hexagonal ZnIn2S4 (P-3m1) / DFT-HSE06 / theoretical energy gap 1.0 eV; vs experiment: ZnIn2S4 (phase not stated): optical gap 2.47 eV (powder, direct Tauc plot, sample DI-120 prepared at 120 C, diffuse reflectance)
KHSO4 (P21) / DFT-HSE06 / theoretical energy gap 7.8 eV
LiAuI2 (C2/m) / DFT-HSE06 / theoretical energy gap 3.1 eV
La2MnH7 (R-3m) / DFT-PBE / theoretical energy gap 1.4 eV
rhombohedral K2LiAlF6 (R-3m) / DFT-HSE06 / theoretical energy gap 9.9 eV
Mg2ZrTiO6 (R3) / r2SCANh / theoretical energy gap 5.3 eV
LaIrF6 (R-3m) / DFT-r2SCAN / theoretical energy gap 2.8 eV
LuYPd2Bi2 (P-4m2) / DFT-HSE06 / theoretical energy gap 0.0 eV